GGA-PBEsol run on Hf2WGa2 [P4/mbm, no. 127], neutral W on the Hf site, 30-atom cell, from the pure elements finished: formation energy = 1.20 eV
r²SCAN run on Na2AgAsS4 [I-4, no. 82], neutral As interstitial, 32-atom cell, from the pure elements finished: formation energy = 1.25 eV
OFR2 run on Sc6PtBi2 [P31m], neutral Bi vacancy, 27-atom cell, from the pure elements (remark: doubtful: it includes the strain energy of another functional's geometry) finished: formation energy = 3.40 eV
MACE-MPA-0 (machine-learned potential) run on copper indium telluride (CuInTe2) [R3m, no. 160], neutral Te-site vacancy (next to 3 Cu and 1 In), 28-atom cell, from the pure elements finished: formation energy = 1.53 eV
GGA-PBEsol run on Ba2RhPdGa [P4/nmm], neutral Pd-on-Ga antisite, 30-atom cell, from the pure elements finished: formation energy = 1.45 eV
GGA-PBEsol run on La4BiTe7 [P-4m2, no. 115], neutral Te-site vacancy (site 1 of 5), 24-atom cell, from the pure elements (remark: doubtful) finished: formation energy = 2.21 eV
r²SCAN+SOC run on Sc4Pd2CuGa [R-3m, no. 166], neutral Pd on the Sc site (8-fold site), 32-atom cell, from the pure elements finished: formation energy = 0.51 eV
GGA-PBEsol run on Ti2AgAl3 [R-3m], neutral Ag vacancy, 24-atom cell, from the pure elements finished: formation energy = 1.20 eV
r²SCAN run on Cd4Hg3Te7 [P1, no. 1], neutral Hg-site vacancy (site 3 of 3), 28-atom cell, from the pure elements finished: formation energy = 1.89 eV
r²SCAN run on Ge8Si5C3 [Cm, no. 8], neutral Ge on the C site (site 1 of 3), 48-atom cell, from the pure elements finished: formation energy = -1.80 eV
r²SCAN+rVV10+SOC run on Mg3IrCu2 [P-3m1, no. 164], neutral Ir-site vacancy, 48-atom cell, from the pure elements (remark: doubtful: it includes the strain energy of another functional's geometry) finished: formation energy = 0.84 eV
GGA-PBEsol run on ordered In0.4Ga0.6As [Cm, no. 8], neutral In-site vacancy, 30-atom cell, from the pure elements finished: formation energy = 2.99 eV